DFT results

Within DFT-r2SCAN, neutral Sr_Ti in Sr4ScTi3O12 (space group Im-3m) (40-site supercell, all Δμ = 0 relative to the elemental phases) is found to have a formation enthalpy of 11.34 eV. SrSiVBiO8 (space group P3) was studied in GW (G0W0@HSE06), where its calculated electronic band gap equals 3.72 eV. Within DFT-HSE06, K4InBrCl4 (space group Cm) is found to have a formation energy per atom of -1.79 eV per atom. Within DFT-PBEsol, Rb2PdBr3I (space group Amm2) (remark: doubtful) is found to have a directional harmonic mean hole mass ⟨1/m_h*⟩⁻¹ of 2.238 mₑ. Within SCAN+rVV10, the (100) surface plane of NbMo4 (space group I4/m) (7.1 Å thick) (remark: doubtful: it includes the strain energy of another functional's geometry) is found to have a specific surface energy of 3.53 J/m². Within WC, the (11-20) surface of YGaSe2 (space group R-3m) (4.0 Å film) is found to have a valence band maximum below the vacuum level of 5.02 eV. Sr2Au3Ga (space group Pmm2) was studied in DFT-HSE06, where its density of states within about 0.4 eV of the Fermi energy equals 0.452 states/eV per atom. A freestanding sheet of HfZrS2Se2 was studied in r2SCAN+D3(BJ)-ATM, where its electron affinity (EA) equals 5.05 eV. Within DFT-r2SCAN, Cs2GeBr5I (space group I4mm) is found to have a mass density of 4.317 g/cm3, a mean NN distance of 2.835 Å, a lattice constant a of 7.863 Å, a c-axis length of 10.76 Å and an average distance between each Br atom and its closest neighbour of 2.510 Å. Within DFT-PBEsol, SrCaAg2As2 (space group P-3m1) is found to have a Voigt–Reuss–Hill shear modulus of 33.83 GPa, an isotropic Young's modulus in the Voigt–Reuss–Hill (VRH) scheme of 85.13 GPa, a c11 of 139.4 GPa, a c12 of 60.13 GPa, a c13 of 28.01 GPa and a c33 of 66.63 GPa. Within DFT-r2SCAN, Ni4Au2Si7 (space group C2/m) is found to have a lattice constant a of 12.77 Å, a b of 3.754 Å, a c-axis length of 7.949 Å, a mass density of 7.656 g/cm3, a mean NN distance of 2.321 Å and an interaxial angle β in the conventional cell of 110.0 deg. Within LAK, RaSrCdSb2 (space group Cmc21) (remark: doubtful: it includes the strain energy of another functional's geometry) is found to have a formation energy per atom of -0.93 eV per atom. Ag4Al3 (space group R3) was studied in EAM (force field), where its volume equals 16.7 Å³ per atom. The (001) surface plane of CrB-type strontium monogermanide (10.3 Å thick) was studied in DFT (LDA) (remark: doubtful), where its E_vac − E_F equals 3.18 eV. WRhPt14 (space group P4/mmm) was studied in r2SCAN+SOC, where its density of states within about 0.4 eV of the Fermi energy equals 1.112 states/eV per atom. Within BEEF-vdW, Fr3Bi (space group Fm-3m) (remark: doubtful: it includes the strain energy of another functional's geometry) is found to have a formation energy per atom of -0.24 eV per atom.